{"formula": "F6K2LiV", "sg": "Fm-3m", "xc": "derived from our DFT code (r²SCAN+U) and from harmonic phonons (PBEsol)", "harmonic heat capacity per volume at 298 K by PBEsol [MJ/(m³·K)]": 2.86}
{"formula": "CoNi3O6", "sg": "R3", "xc": "derived from our DFT code (r²SCAN+U) and from harmonic phonons (PBEsol)", "harmonic heat capacity per volume at 298 K by PBEsol [MJ/(m³·K)]": 3.38}
{"formula": "rhombohedral perovskite AlO3Pr", "xc": "derived from VASP (r²SCAN) and from harmonic phonons (PBEsol)", "harmonic heat capacity per volume at 298 K by PBEsol [MJ/(m³·K)]": 2.88}
{"formula": "AlB2-type B2Sc", "sg": "P6/mmm", "xc": "derived from VASP (r²SCAN) and from harmonic phonons (PBEsol)", "harmonic heat capacity per volume at 298 K by PBEsol [MJ/(m³·K)]": 2.63}
{"formula": "NTa", "sg": "P6_3/mmc", "xc": "derived from our DFT code (r²SCAN) and from harmonic phonons (PBEsol)", "harmonic heat capacity per volume at 298 K by PBEsol [MJ/(m³·K)]": 2.93}
{"formula": "BaCuFeO5Tm", "sg": "P4mm", "xc": "derived from VASP (r²SCAN) and from harmonic phonons (PBEsol)", "harmonic heat capacity per volume at 298 K by PBEsol [MJ/(m³·K)]": 2.75}
{"formula": "LiNi3O4", "sg": "I4/mmm", "xc": "derived from our DFT code (r²SCAN) and from harmonic phonons (PBEsol)", "harmonic heat capacity per volume at 298 K by PBEsol [MJ/(m³·K)]": 3.95}
{"formula": "rutile F2Mg", "xc": "derived from our DFT code (r²SCAN) and from harmonic phonons (PBEsol)", "harmonic heat capacity per volume at 298 K by PBEsol [MJ/(m³·K)]": 3.11}
{"formula": "rhombohedral CdO4U", "xc": "derived from our DFT code (r²SCAN+U) and from harmonic phonons (PBEsol)", "harmonic heat capacity per volume at 298 K by PBEsol [MJ/(m³·K)]": 2.69}
{"formula": "B2Co2U", "sg": "I4/mmm", "xc": "derived from our DFT code (r²SCAN) and from harmonic phonons (PBEsol)", "harmonic heat capacity per volume at 298 K by PBEsol [MJ/(m³·K)]": 2.94}